compound & symmetry & system & theory & remark & calculated largest E$_{g}$ near the Fermi energy [eV] & calculated E$_{gap}$ (HOMO-LUMO) [eV] \\
\hline
InRhZrMg & F-43m, cubic & v$_\text{Zr}$ (q = 0), 32-atom cell & HSE06 & - & 0.362 & 0.000 \\
3R-copper indium oxide & - & Mn$_\text{Cu}$, 1 in 7 & BEEF-vdW & doubtful: the moment doesn't fit the electron count, so bands are partly filled on this k-mesh & 0.243 & 0.000 \\
CsPO2H2 & Pnma & - & AM05 & - & 5.197 & 5.197 \\
KNa2Au3As2 & R-3m & Pb substituting for Na, 1 in 8 & HSE06 & - & 0.315 & 0.000 \\